ScTaS2 (P-3m1, no. 164), (11-20) biaxial strain, ε = +1.5% by PBE -> strain along the (11-20) plane normal -1.384 %